Computed values

In5GaAl2N4P4 (Pm, monoclinic) by r²SCAN => average Ga nearest-neighbor distance 1.954 Å, average In nearest-neighbor distance 2.225 Å
Y5GaGe3 (Cm, monoclinic) by r²SCAN => average Ga nearest-neighbor distance 2.623 Å, average Ge nearest-neighbor distance 2.648 Å
Al5GaNP3As2 (Pm, monoclinic) by r²SCAN => average Ga nearest-neighbor distance 2.021 Å, average Al nearest-neighbor distance 2.216 Å
In2GaAlN2P2 (P1, triclinic) by r²SCAN => average Ga nearest-neighbor distance 1.983 Å